A neutral Ag-on-Sn antisite (site 2 of 3) in AgSn5 (Fmmm) (24-atom cell, Sn-rich) was studied in PET-OMAD-S (machine-learned potential) (remark: doubtful: it relaxed to a cell whose proportions differ from the given one's by over 8%), where its formation energy E_f equals 0.12 eV.
Within r²SCAN, Nb3W2 (C2/m) is found to have a mean atomic volume of 17.0 Å^3/atom.
A neutral Ge vacancy (site 2 of 2) in Mo12PtGe3 (Pmmm) (32-atom cell) was studied in PBEsol, where its density of electronic states g(E) within roughly 0.4 eV on either side of the Fermi level equals 0.579 states/eV per atom.
Within PBEsol, Fe11Ni2Co2Pt (P1) (close pair) is found to have a density of electronic states g(E) within roughly 0.4 eV on either side of the Fermi level of 0.929 states/eV per atom, a spin polarization near EF of -32.30 %, a total spin magnetic moment of the cell of 33.44 Bohr magnetons and a largest single-site spin moment (m_max) of 2.673 Bohr magnetons.
Within r²SCAN, hexagonal ordered PdIn₀.₅Ga₀.₅ (#194) is found to have a formation energy of -0.61 eV/atom.
Within HSE06, the point defect Cu_Ge in A15 Mo₃Ge (1 out of 8) (remark: doubtful) is found to have a substitutional energy of 1.04 eV.
The (100) surface of TaNb3Mo (P-1) (10.3 Å film) was studied in r²SCAN+SOC, where its WF equals 3.78 eV.
The (10-11) surface of Nb3W2Mo2 (R-3m) (7.7 Å film) was studied in PBEsol, where its density of electronic states g(E) within roughly 0.2 eV on either side of the Fermi level equals 0.875 states/eV per atom.
tetragonal Yb₂CdS₄ (#141) was studied in LDA, where its density of electronic states g(E) within roughly 0.4 eV on either side of the Fermi level equals 0.007 states/eV per atom.
tetragonal Ti₄Pt₅Zn (#123) was studied in PBEsol, where its mean atomic volume equals 14.8 Å^3/atom.
orthorhombic Zr₄PN₂ (#63) was studied in HISS, where its density of electronic states g(E) within roughly 0.4 eV on either side of the Fermi level equals 0.350 states/eV per atom.
Within r²SCAN+rVV10, MnSb4Se7 (C2/m) (remark: not the ground state) is found to have a largest single-site spin moment (m_max) of 4.500 Bohr magnetons.